Compound & System & Theory & Remark & Result \\
\hline
gaseous Se(SiMe3)Cl & name: chloro(trimethylsilyl)selenium & ωB97M-V//ωB97X-D3(BJ) & - & Se 4p character of the excess-electron orbital in the relaxed anion 62 %; Cl 3p character of the excess-electron orbital in the relaxed anion 31 %; rms radius of the anion orbital holding the extra electron after geometry relaxation 2.0 angstrom \\
gaseous SeCl(OiPr) & name: chloro(isopropoxo)selenium & ωB97M-V//ωB97X-D3(BJ) & - & Se 4p character of the excess-electron orbital in the relaxed anion 82 %; Cl 3p character of the excess-electron orbital in the relaxed anion 12 %; rms radius of the anion orbital holding the extra electron after geometry relaxation 1.7 angstrom \\
gaseous Se(NMe2)2 & name: bis(dimethylamido)selenium & ωB97M-V//ωB97X-D3(BJ) & the ion is at best metastable & Se 4p character of the excess-electron orbital in the relaxed anion 42 %; N 2p character of the excess-electron orbital in the relaxed anion 40 %; H 1s character of the excess-electron orbital in the relaxed anion 7 %; added-electron orbital character not attributable to occupied free-atom shells (geometry-optimized anion) 4 %; rms radius of the anion orbital holding the extra electron after geometry relaxation 2.1 angstrom \\
gaseous Se(CF3)2 & name: bis(trifluoromethyl)selenium & ωB97M-V//ωB97X-D3(BJ) & - & Se 4p character of the excess-electron orbital in the relaxed anion 46 %; C 2s character of the excess-electron orbital in the relaxed anion 18 %; C 2p character of the excess-electron orbital in the relaxed anion 18 %; F 2p character of the excess-electron orbital in the relaxed anion 12 %; added-electron orbital character not attributable to occupied free-atom shells (geometry-optimized anion) 6 %; rms radius of the anion orbital holding the extra electron after geometry relaxation 1.9 angstrom \\
gaseous SeMeCl & name: chloro(methyl)selenium & ωB97M-V//ωB97X-D3(BJ) & - & Se 4p character of the excess-electron orbital in the relaxed anion 65 %; Cl 3p character of the excess-electron orbital in the relaxed anion 30 %; rms radius of the anion orbital holding the extra electron after geometry relaxation 2.0 angstrom \\
gaseous SeF2 & name: selenium difluoride & ωB97M-V//ωB97X-D3(BJ) & - & Se 4p character of the excess-electron orbital in the relaxed anion 84 %; F 2p character of the excess-electron orbital in the relaxed anion 15 %; rms radius of the anion orbital holding the extra electron after geometry relaxation 1.5 angstrom \\